formula	symmetry	case	theory	remark	result
TaRuAu	No. 107	Ni dopant on an Au site, 1-in-9 replacement	DFT-LDA	-	substitution energy 0.28 eV
In3GaP2As2	No. 115	neutral As vacancy (site 3 of 3), 32 atoms per supercell, pure elements as reference	GGA-PBEsol	-	formation energy 2.18 eV
Cu3Nb2O8	P-1	B substituting for Cu (site 1 of 2), 1 in 6	GGA-PBEsol	not the ground state	density of states within about 0.4 eV of the Fermi level 0.255 states/eV per atom; spin polarisation near the Fermi level -41.64 %; net spin moment of the cell 3.996 μB; largest spin moment on one atom 0.579 μB
La2TiRh4Si3	No. 21	As dopant on a Si site (4-fold site), 1-in-9 replacement	rev-vdW-DF2	-	density of states within about 0.4 eV of the Fermi level 0.657 states/eV per atom